Simulation summary

CaFeIrGe2 [F222], F222 order / r2SCAN / formation energy from the elements -0.50 eV per atom
MgZnO2 [P3m1], +3% uniaxial strain along [11-20] / PBEsol / energy relative to the unstrained structure 3.634 meV per atom / axial stress under uniaxial loading (tensile positive) 3.307 GPa
TaGe2 [I4/mmm, tetragonal] / PET-OMat-S (machine-learned potential) / Hill shear modulus 91.22 GPa / modulus of elasticity (Hill average) 224.4 GPa / total-energy difference E − E_P6222 60.11 meV per atom / Poisson's ratio (Voigt–Reuss–Hill average) 0.230 / polycrystalline longitudinal sound velocity 4.878 km s⁻¹ / transverse sound velocity vt of the polycrystalline aggregate 2.889 km s⁻¹
NbPt4S4Se6 [P3m1] / rev-vdW-DF2 / average DOS within approximately ±0.4 eV of the Fermi level 0.302 states/eV per atom